Within DFT-r2SCAN, a lead-for-platinum substitution in L12 FePt3 (1/24 substitution) (remark: not the ground state) is found to have a substitution energy of 1.30 eV.
Within PET-OMat-S (machine-learned potential), a ruthenium-for-rhodium substitution (site 2 of 5) in CrFeRh14 (P4/mmm, no. 123) (1/28 substitution) is found to have a substitution energy of 0.13 eV.
Within DFT-HSE06, a tungsten-for-molybdenum substitution in MoN (P3m1, no. 156) (1/18 substitution) (remark: doubtful: it includes the strain energy of another functional's geometry) is found to have a substitution energy of 0.34 eV.
Within MACE-MPA-0+D3(BJ) (machine-learned potential), Br substituting for O in ferroelectric LiNbO3 (R3c) (1 in 24) is found to have a substitution energy of 2.93 eV.
Cs substituting for K (12-fold site) in K8Na3Tl13 (R-3m) (1 in 8) was studied in DFT-HSE06 (remark: doubtful: it includes the strain energy of another functional's geometry), where its substitution energy equals 0.24 eV.
Within DFT-PBEsol, a calcium-for-vanadium substitution in paramontroseite VO2 (Pnma, no. 62) (1/8 substitution) is found to have a substitution energy of -0.69 eV.
A titanium-for-iron substitution in CuAl2-type FeSn2 (1/8 substitution) was studied in DFT-r2SCAN (remark: not the ground state), where its substitution energy equals -0.94 eV.
A lead-for-silver substitution (next to 12 Ag) in Ag3Cu2 (R-3m, no. 166) (1/21 substitution) was studied in DFT-r2SCAN (remark: doubtful), where its substitution energy equals 0.61 eV.
As substituting for S (site 2 of 3) in Hf3Ta2S3Se7 (P3m1) (1 in 9) was studied in r²SCAN+D3(BJ), where its substitution energy equals 2.69 eV.
A phosphorus-for-nitrogen substitution in ZrTiN (Pmmn, no. 59) (1/8 substitution) was studied in DFT-r2SCAN, where its substitution energy equals 2.65 eV.
Within DFT-r2SCAN, Zn substituting for Si (next to 1 Ir, 1 Si and 7 Y) in Y2IrSi2 (C2/m) (1 in 12) is found to have a substitution energy of 1.04 eV.
Within DFT-r2SCAN, a tin-for-aluminum substitution (next to 4 Al and 8 Pt) in Pt4CuAl3 (C2/m, no. 12) (1/12 substitution) is found to have a substitution energy of 2.61 eV.
An yttrium-for-strontium substitution in SrMg6Al2 (P4/mmm, no. 123) (1/4 substitution) was studied in DFT-PBEsol, where its substitution energy equals 0.02 eV.
A fluorine-for-chlorine substitution in LuWO4Cl (P-1, no. 2) (1/4 substitution) was studied in DFT-HSE06 (remark: doubtful: it includes the strain energy of another functional's geometry), where its substitution energy equals -2.18 eV.
Within DFT-PBEsol, Sn substituting for In (site 1 of 4) in In4Al3PAs6 (R3m) (1 in 12) (remark: doubtful: it relaxed to a cell whose proportions differ from the given one's by over 8%) is found to have a substitution energy of 0.83 eV.
Within r²SCAN+rVV10, a zirconium-for-scandium substitution in CaMgScIn (F-43m, no. 216) (1/8 substitution) is found to have a substitution energy of 0.82 eV.